We ran r²SCAN+rVV10 on r²SCAN geometries on cleavage along a (001) plane doped with Re at Mo sites in MoSi2 (molybdenum silicide) in I4/mmm (C11b structure, 2.44 Re per nm² or 1 per 4 primitive cells of the plane, neutral cell, cut between atomic planes 1.33 Å apart, with Si outermost on both sides) (remark: not checked against measurements) and found that its W_sep(with Re) − W_sep(pure) per Re atom for rigid cleavage is -0.16 eV, its critical stress σc for rigid cleavage, estimated at the r²SCAN peak-stress opening is 37.1 GPa and its relative shift of the maximum traction from the pure-crystal value, estimated at the opening of maximum traction in r2SCAN is 2.2 %.